Calculated properties

We ran HSE06-D3(BJ)//r2SCAN+rVV10 on SiCl4 adsorbed on amorphous HfO2 with 6.7 OH per nm² (1.19 nm² cell) (remark: not checked against measurements; one patch of a glass that a learned potential made) and found that its E_ads of the molecule (negative = bound) is -1.65 eV.

When (1-ethyl-1,4-cyclohexadiene)(ethylbenzene)ruthenium adsorbed on a full inhibitor layer of acetylacetone (enol) (bound by Hacac → C5H7O2* + ½ H2; 2.7 per nm²), less one molecule per cell, on bare (111) face of copper (1.48 nm² cell) is calculated with optB88-vdW//r2SCAN+rVV10 (remark: not checked against measurements; the inhibitors move aside, over an unknown barrier), the E_ads of the molecule (negative = bound) is -1.38 eV.

We ran rev-vdW-DF2//r2SCAN+rVV10 on MoCl5 adsorbed on a full inhibitor layer of isopropanol (bound by iPrOH + OH* → C3H7O* + H2O; 3.6 per nm²) on a-Al2O3 with an OH site density of 7.2 sites/nm² (1.11 nm² cell) (remark: not checked against measurements; one patch of a glass that a learned potential made; the slab has a lower form) and found that its E_ads of the molecule (negative = bound) is -0.37 eV.

When MoO2Cl2 adsorbed on (2×1)-O/W(110) with 1/2 ML of O at 3-fold sites (1.13 nm² cell) is calculated with optB88-vdW//r2SCAN+rVV10 (remark: not checked against measurements; a bond of the adsorbed molecule is much longer than in the gas), the E_ads of the molecule (negative = bound) is -2.03 eV.

We ran ωB97M-V//r2SCAN+rVV10 on bis(ethylcyclopentadienyl)ruthenium adsorbed on (0001) face of beta-Si3N4 with a mixed termination of 6.0 Cl and 6.0 NH per square nanometre (1.50 nm² cell) (remark: not checked against measurements) and found that its E_ads of the molecule (negative = bound) is -0.67 eV.

When MoCl5 adsorbed on a full inhibitor layer of butylphosphonic acid (bound by BuPO3H2 → PC4H10O3* + ½ H2; 4.8 per nm²), less one molecule per cell, on bare Pt(111) (1.67 nm² cell) is calculated with r2SCAN+rVV10 (remark: not checked against measurements; the reference layer relaxed to a lower form), the E_ads of the molecule (negative = bound) is -2.05 eV.

We ran optB88-vdW//r2SCAN+rVV10 on RuO4 adsorbed on a full inhibitor layer of acetic acid (bound by AcOH → C2H3O2* + ½ H2; 5.6 per nm²), less one molecule per cell, on bare TiN(100) (1.78 nm² cell) (remark: not checked against measurements; its electronic state is in doubt) and found that its E_ads of the molecule (negative = bound) is -4.70 eV.

When HfCl4 adsorbed on a full inhibitor layer of pyridine (bound by pyridine → C5H4N* + H*; 2.0 per nm²), less one molecule per cell, on Mo native oxide, modeled as a-MoO3 with 4.1 OH/nm² (1.46 nm² cell) is calculated with HSE06-D3(BJ)//r2SCAN+rVV10 (remark: not checked against measurements; a better pose may have been missed; one patch of a glass that a learned potential made), the E_ads of the molecule (negative = bound) is -1.68 eV.

We ran ωB97M-V//r2SCAN+rVV10 on Si3H8 adsorbed on Si0.5Ge0.5(100)-2×1 surface with one hydrogen atom bonded to each end of every dimer (1.22 nm² cell) (remark: not checked against measurements; one random arrangement of the alloy) and found that its E_ads of the molecule (negative = bound) is -0.63 eV.

When bis(ethylcyclopentadienyl)ruthenium adsorbed on a full inhibitor layer of (dimethylamino)trimethylsilane (bound by SiMe3(NMe2) → SiC5H14N* + ½ H2; 1.9 per nm²) on bare (111) face of iridium (1.59 nm² cell) is calculated with rev-vdW-DF2//r2SCAN+rVV10 (remark: not checked against measurements), the E_ads of the molecule (negative = bound) is -0.75 eV.

When tetrakis(dimethylamido)hafnium adsorbed on a full inhibitor layer of (dimethylamino)trimethylsilane (bound by SiMe3(NMe2) + H* → SiC3H9* + C2H7N; 3.4 per nm²) on Si(100)-(2×1), with one OH and one H on each dimer, and every OH on the same side of the row (1.18 nm² cell) is calculated with HSE06-D3(BJ)//r2SCAN+rVV10 (remark: not checked against measurements), the E_ads of the molecule (negative = bound) is -0.62 eV.

We ran optB88-vdW//r2SCAN+rVV10 on tetrakis(dimethylamido)hafnium adsorbed on a full inhibitor layer of bis(dimethylamino)dimethylsilane (bound by SiMe2(NMe2)2 → SiC4H12N* + C2H6N*; 1.3 per nm²), less one molecule per cell, on bare cubic TaN(100), distorted (1.54 nm² cell) (remark: not checked against measurements; its electronic state is in doubt; the ideal slab's distortion is peculiar to this cell) and found that its E_ads of the molecule (negative = bound) is -3.37 eV.